Calculated properties

With r²SCAN+rVV10, we obtain for the band of the bend of OH bonded to Ru (mixed with the torsion of OH bonded to Si; one mode per cell) at the reacting site after the step O-Ru(C5H5)(CO)2* + H2O → O-Ru(OH)(CO)2* + CpH (earlier: RuCpEt(CO)2 binds at O-H and loses Et as C2H6) on Q³ α-cristobalite SiO₂(101) surface (4.9 SiOH nm⁻²) (1.6 nm² supercell) (remark: the product may have lower forms) a fraction of the band's vibrational character from the assigned motion of 75 %.
Calculations on the band of the Hf-Cl stretch of Cl bonded to Hf (mixed with the skeletal bend at Hf bonded to two Cl and three O; 2 modes per cell) at the reacting site before the step (O)2HfCl2* + H2O → (O)2HfCl(OH)* + HCl (earlier: HfCl4 binds at O-H and loses Cl as HCl, then the grafted group loses Cl as HCl to another O-H) on hydroxylated (1̄11)-oriented monoclinic HfO₂ surface with 2.3 × 10¹⁴ terminal and 2.3 × 10¹⁴ bridging OH per cm² (1.3 nm² supercell) with r²SCAN+rVV10 (remark: less sure, as it couples to atoms that were held) yield a fraction of the band's vibrational character from the assigned motion of 43 %.
With r²SCAN+rVV10, we obtain for the band of the bend of CH bonded to two C and Ru (mixed with the C-C stretch of CH bonded to two C and Ru; the highest in wavenumber of 6 such; 2 modes per cell) at the reacting site after the step RuCp2 → Ru(C5H5)* + C5H5* on adsorbate-free Ir(111) (1.0 nm² supercell) (remark: the product may have lower forms) a fraction of the band's vibrational character from the assigned motion of 61 %.
Calculations on the band of the antisymmetric Mo-Cl stretch of Cl bonded to Mo (one mode per cell) at the reacting site after the step N-MoCl4* + NH3 → N-MoCl3(NH2)* + HCl (earlier: MoCl5 binds at N-H and loses Cl as HCl; one surface proton had also moved) on β-Si₃N₄(0001) surface terminated with 6.0 NH₂ and 6.0 NH per nm² (1.5 nm² supercell) with r²SCAN+rVV10 (remark: the product may have lower forms; less sure, as it couples to atoms that were held) yield a fraction of the band's vibrational character from the assigned motion of 73 %.